First-principles data

We ran RPBE on r2SCAN+rVV10 geometries on a shorted capacitor of polar (Pca21) ZrO2 (001) between W(110) electrodes (8 cation planes thick, bcc W strained to fit the film, abrupt single-domain model, polarization counted from cubic fluorite, with 1/2 F added for each outermost cation at its top interface, polarized toward the top interface) (remark: not checked against measurements) and found that its electron barrier shift ΔΦe at the upper interface (nonstoichiometric minus stoichiometric) is -0.17 eV.

We ran RPBE on r2SCAN+rVV10 geometries on the Pt(001)/P4mm-BaTiO₃(001)/Pt(001) junction in short circuit (17 cation planes, BaO-terminated, fcc Pt strained to the film, abrupt single-domain model, Sr in place of all the outermost cations at the top interface, polarized toward the top interface) (remark: not checked against measurements) and found that its electron barrier shift ΔΦe at the upper interface (nonstoichiometric minus stoichiometric) is -0.44 eV.

When a zero-bias junction of FE Hf₀.₅Zr₀.₅O₂(001) (Pca2_1) with Ta-terminated TaN(111) on both sides (8 cation planes thick, ordered alloy, rock-salt TaN strained to fit the film, abrupt single-domain model, polarization counted from cubic fluorite, with 1 O removed for each outermost cation at its top interface, polarized away from the top interface) is calculated with r2SCAN+rVV10 (remark: not checked against measurements; an electrode reconstructed in the reference capacitor), the electron barrier shift ΔΦe at the upper interface (nonstoichiometric minus stoichiometric) is 0.51 eV.